Calculated properties

| formula | space group | system | method | remark | result |
|---|---|---|---|---|---|
| cubic perovskite BaSiO3 | Pm-3m | - | DFT (PBEsol) | doubtful | hole effective mass (harmonic mean over directions) 0.891 m_0 |
| ScRhCu4 | No. 216 | - | DFT-LDA | - | average volume per atom 12.6 Å3/atom |
| SrAl2S4 | No. 66 | - | HSE06 hybrid DFT | - | calculated bandgap 5.01 eV |
| GeSi6C | No. 160 | P = 10 GPa | SevenNet-0 (machine-learned potential) | - | average volume per atom 16.6 Å3/atom |